Calculated properties

crystal & symmetry & experimental value & theory & formation energy per atom [eV/atom] \\
\hline
CaO & No. 225 & CaO (cubic, Fm-3m): formation enthalpy = -3.294 eV/atom & r2SCAN meta-GGA & -3.12 \\
CoRh$_3$ & No. 194 & - & r2SCAN meta-GGA & 0.00 \\